Simulation summary

Sc3Co [Pnma] by r2SCAN -> log moment slope with log volume 6.05, hydrostatic bulk modulus 64.9 GPa
C<sub>2</sub>H<sub>18</sub>CoN<sub>2</sub>O<sub>12</sub>S<sub>2</sub> [P-1] by r2SCAN+U+rVV10 shifted to the HSE06 gap -> refractive index at 589 nm (at 21° from b) 1.56, refractive index at 589 nm (at 44° from a) 1.57, refractive index at 589 nm (at 30° from c) 1.58
intermetallic BaPt<sub>5</sub>Sn<sub>2</sub> [Immm] by r2SCAN -> resistivity times mean free path along worst axis 21.2 ×10⁻¹⁶ Ω m²
intermetallic BaPdSn [P2<sub>1</sub>/c] by r2SCAN -> permittivity at 633 nm (ε1) -2.5, permittivity at 633 nm (ε2) 13